With HSE06, we obtain for indium substituting for aluminum (site 1 of 5) in NiAg<sub>4</sub>Al<sub>5</sub> (Pm) (substitution level 1/20) a ΔE<sub>sub</sub> of 0.41 eV.

Calculations on neutral antisite yttrium on the indium sublattice in YSc<sub>2</sub>Pd<sub>4</sub>In (R-3m) (simulation box of 32 atoms) with r2SCAN (remark: doubtful: the result may have an error that comes from the set-up or the analysis) yield an average outward displacement of the defect's nearest neighbors of 0.043 Å.

Calculations on monoclinic InGaAl4As6 (Cm) with DD-r2SCANH yield a theoretical energy band gap of 2.16 eV.

With rMGGAC, we obtain for a (110) film of RuB2 (about 7 Å thick, with C for the outermost B) an electronic DOS in a window of about ±0.2 eV centered on the Fermi energy of 0.333 states/eV per atom.

With TM, we obtain for a neutral indium monovacancy (9-fold site) in IrIn<sub>5</sub> (I4/mcm) (Ir-rich case, periodic cell with 24 atoms) (remark: doubtful: it includes the strain energy of another functional's geometry) an E<sub>form</sub> of 0.67 eV.

Calculations on bismuth substituting for gallium in beta-gallium telluride (substitution level 1/16) with SG4 (remark: doubtful: it includes the strain energy of another functional's geometry) yield a ΔE<sub>sub</sub> of 1.38 eV.

Calculations on Ca<sub>2</sub>Au<sub>4</sub>Ga<sub>3</sub>Sn (C222) with r2SCAN yield an electronic DOS in a window of about ±0.4 eV centered on the Fermi energy of 0.376 states/eV per atom.

With HISS, we obtain for the (001) surface of Mo3Zn2N (P4132) (10.1 Å film) an electron work function of 4.23 eV.

Calculations on a neutral scandium monovacancy in Sc<sub>2</sub>HfGa<sub>5</sub> (I4mm) (simulation box of 64 atoms) with r2SCAN+SOC yield an electronic DOS in a window of about ±0.4 eV centered on the Fermi energy of 0.434 states/eV per atom.

Calculations on a neutral C interstitial in Zr3AlC (Cmcm) (30-atom cell, from the pure elements) with HSE06 (remark: doubtful: it includes the strain energy of another functional's geometry) yield an E<sub>form</sub> of -0.21 eV.

With PBEsol+DMFT, we obtain for MnPd<sub>3</sub>PtZn<sub>3</sub> (Pmmm) a max. long-lived d moment (PM state) of 3.979 μB and a maximum instantaneous local moment of a d shell of 4.065 μB.

With EAM (force field), we obtain for Ni3PtPd3Al (C2/c) a Voigt–Reuss–Hill shear modulus of 49.81 GPa, a Hill-averaged Young's modulus of 135.4 GPa, a maximum phonon frequency at Γ (simulation cell) of 313.1 cm^-1, an enthalpy of mixing ΔH<sub>mix</sub> from the I4/mmm end members Pt<sub>4</sub>Pd<sub>3</sub>Al and Ni<sub>4</sub>Pd<sub>3</sub>Al of -9.960 meV per atom, a Poisson's ratio (Hill) of 0.359 and a longitudinal sound velocity v<sub>l</sub> (polycrystalline) of 4.545 km s⁻¹.

With r2SCAN, we obtain for neutral oxygen at an interstitial site in NaAgF<sub>4</sub> (I4/mcm) (simulation box of 24 atoms) a largest displacement of a host atom of 1.013 Å.

Calculations on Fe<sub>8</sub>S<sub>4</sub>Te<sub>3</sub>Se (I4mm) with rev-vdW-DF2 yield an electronic DOS in a window of about ±0.4 eV centered on the Fermi energy of 0.826 states/eV per atom and an enthalpy of mixing ΔH<sub>mix</sub> from the P4mm end members Fe<sub>2</sub>SSe and Fe<sub>2</sub>STe of 1.015 meV per atom.

Calculations on manganese substituting for tungsten in tetragonal calcium tungstate (doped with 25% manganese) with PBEsol yield a total magnetic moment per cell of 1 μB and a largest atomic spin magnetic moment of 0.727 μB.

With PBEsol, we obtain for O substituting for N (next to 1 Al and 5 Sc) in YSc3Al2N6 (Cm) (8.33% O) a theoretical largest E<sub>g</sub> near the Fermi energy of 0.548 eV and a theoretical highest occupied to lowest unoccupied eigenvalue gap of 0.000 eV.

Calculations on neutral fluorine at an interstitial site in BaCuAs (P6<sub>3</sub>/mmc) (simulation box of 24 atoms) with LDA yield an electronic DOS in a window of about ±0.4 eV centered on the Fermi energy of 0.213 states/eV per atom.

With r2SCAN, we obtain for manganese substituting for niobium in monoclinic fergusonite lutetium niobate (doped with 25% manganese) a total magnetic moment per cell of 2 μB and a largest atomic spin magnetic moment of 1.617 μB.

With SCAN+rVV10, we obtain for Bi substituting for S in chalcopyrite CuInS2 (I-42d) (1 in 16) (remark: doubtful: it includes the strain energy of another functional's geometry) a ΔE<sub>sub</sub> of 2.36 eV.

Calculations on a neutral Mg vacancy in MgPt6Sn (P4/mmm) (32-atom cell, from the pure elements) with MS0 (remark: doubtful: it includes the strain energy of another functional's geometry) yield an E<sub>form</sub> of 4.00 eV.

Calculations on hafnium substituting for niobium in Ba<sub>3</sub>SrNb<sub>2</sub>O<sub>9</sub> (P-3m1) (substitution level 1/4) with r2SCAN yield a unit cell dimension a of 5.974 Å, a c-axis lattice parameter of 7.684 Å, a mean dopant–neighbour distance over the 3 closest atoms of 2.035 Å and an atomic volume change ΔΩ/Ω<sub>0</sub> of 1.034 %.

With PET-OMat-S (machine-learned potential), we obtain for Mo<sub>3</sub>Ir (Pm-3n) a volume per atom of 15.5 Å^3/atom.

With HSE06, we obtain for Zr<sub>3</sub>Ti<sub>3</sub>CoS<sub>2</sub> (P-62m) a ΔH<sub>f</sub> of -0.86 eV/atom.

With r2SCAN, we obtain for a Ti<sub>3</sub>V<sub>2</sub>N<sub>4</sub>(0 0 1) slab (C2/m) (12.4 Å thick layer) an electronic DOS in a window of about ±0.2 eV centered on the Fermi energy of 0.580 states/eV per atom.